formula & symmetry & method & offset of the lowest direct gap above the band gap computed with DD-r²SCANH [eV] \\
\hline
Sc2GeS4 & Pnma, No. 62 & DD-r2SCANH with spin-orbit coupling & 0.11 \\